When the (001) surface of In$_{2}$ZrCl$_{6}$ (space group C2/m, no. 12) (11.5 Å thick film) is calculated with PBEsol, the surface energy is 0.0 J/m2.